First-principles data

Task: estimate the HSE06 on r2SCAN geometries result for an O atom (bonded to 3 In and 1 Ga; 3.82 Å from the defect) at interstitial H (charge +1; as a hydroxyl; nearest metals Zn at 2.2 Å, Ga at 2.3 Å, In at 2.4 Å, In at 2.6 Å and Zn at 2.7 Å) in non-crystalline InGaZnO4 (remark: such values missed their lab check; a learned potential made the glass; the sign means little, as η is near 1).
Answer: ¹⁷O quadrupole coupling constant (C_Q) 1.18 MHz